{"formula": "fluorinated ZnO(101̄0) surface of wurtzite, 11.9 F per nm²", "case": "surface O atom (bonded to 2 Zn, and to Al of the adsorbate; 1.5 Å below the adsorbate-free surface's top heavy atom) beside reacted AlMe2Cl (split into C2H6Al (on F, O and Zn) and Cl (on Zn)), θ = 0.75 nm⁻²", "xc": "r²SCAN+rVV10", "remark": "the surface is metastable, as it has a lower form; other products may be lower", "min. O-Zn bond distance [angstrom]": 1.88, "distance from O to its farthest bonded Zn neighbor [angstrom]": 1.95, "interatomic distance of the O-Al bond (substrate to adsorbate) [angstrom]": 1.81}